V2SiO5 in I41/amd, No. 141, Ge_Si, 1 out of 4
functional: r2SCAN
lattice parameter a: 5.401 angstrom
lattice parameter c: 12.44 angstrom
average nearest-neighbor distance at the 4-coordinate dopant site: 1.727 angstrom
volume change per atom: 1.598 %

Zr6Ru5Pd in Immm, (001) surface, 13.8 Å film
functional: vdW-DF3-opt2
work function: 4.30 eV

Ba3SrMg8 in P3m1
functional: MS-B86bl
mean density of states in a window of roughly ±0.4 eV centred on E_F: 0.778 states/eV per atom

ordered ScP0.5As0.5 in P4/mmm, No. 123, Se_As, 1 out of 8
functional: optB88-vdW
mean density of states in a window of roughly ±0.4 eV centred on E_F: 0.159 states/eV per atom

ordered W0.5Mo4.5Ge3 in C2, No. 5, Nb_Mo (6-fold site), 1 out of 18
functional: PBEsol
mean density of states in a window of roughly ±0.4 eV centred on E_F: 0.667 states/eV per atom

Pd3Se4 in I41/amd, No. 141, Cl_Se, 1 out of 16
functional: HSE06
substitution energy E_sub: 0.22 eV

TiSi2C3 in P3m1, No. 156
functional: PET-MAD-S 1.6+D3(BJ) (machine-learned potential)
Hill-averaged shear modulus G_H: 120.7 GPa
VRH-averaged elastic modulus E: 300.9 GPa
elastic tensor component C11: 420.7 GPa
elastic tensor component C12: 102.0 GPa
elastic tensor component C13: 74.73 GPa
elastic tensor component C33: 435.2 GPa

KNa2BiBr6 in R3, No. 146, Zn_Na (site 2 of 2), 1 out of 6
functional: PBEsol
total magnetic moment per cell: 1 μ_B
maximum spin magnetic moment on a single atom: 0.298 μ_B